Simulation summary

DFT (LDA) predicts that BaSiCO (space group P3m1) (on the lattice of EuSiCO) has a mean nearest-neighbour distance of 1.986 Å and an average distance from the Ba site to its 4 nearest neighbors of 2.410 Å. DFT (PBE) gives Zn2HfSnO6 (space group R3) (+1.6% biaxial strain in the (10-10) plane, other dimensions held) a mean nearest-neighbour distance of 1.998 Å, a distance from hafnium to the closest atom in its first coordination shell of 2.077 Å and a first-shell Hf bond distance (max.) of 2.168 Å. DFT (LDA) gives an isolated sheet of InNbS₃ (+1.5% biaxial strain in its plane) a mean nearest-neighbour distance of 2.387 Å, a thickness between the outermost atoms of 6.130 Å, a distance from indium to the closest atom in its first coordination shell of 2.497 Å and a first-shell In bond distance (max.) of 2.746 Å. DFT (PBEsol) gives RuCoNiGe6 (space group P3m1) (+3.6% shear strain between [1-100] and [0001]) a mean nearest-neighbour distance of 2.430 Å, a distance from ruthenium to the closest atom in its first coordination shell of 2.475 Å and a first-shell Ru bond distance (max.) of 2.591 Å.